Task: estimate the DFT (r2SCAN) result for GaNbO4 (C2/m).
Answer: shear modulus G 67.3 GPa and Young's modulus of elasticity 180 GPa

Task: estimate the DFT (r2SCAN) result for LiCoAs (P4/nmm).
Answer: ρ 5.57 g/cm3 and DOS(EF) 0.62 per eV per atom

Task: estimate the r2SCAN+rVV10 result for CsAgC4Cl2 (Pm, no. 6).
Answer: shear modulus G 32 GPa and Young's modulus of elasticity 82 GPa

Task: estimate the r2SCAN+U result for Ac2NiFeO6 (Fm-3m, no. 225).
Answer: atomic volume 12.2 Å3/atom